Computed values

Y2Sc3N5 (space group Immm)
functional: PBEsol
bulk modulus: 191 GPa

Ge3 Si2 Sn1 (space group #31)
functional: SevenNet-l3i5 (machine-learned potential)
bulk modulus: 66 GPa

Pb2 Sn1 Sr1 (space group #123)
functional: MACE-MPA-0 (machine-learned potential)
bulk modulus: 33 GPa

HfZr2N3 (space group I4/mmm)
functional: PET-MAD-S 1.6 (machine-learned potential)
bulk modulus: 213 GPa